LiVTc₂O₆ [P1, triclinic]; r2SCAN+U; largest local moment 1.46 μ_B; μ_0M_s 0.00 T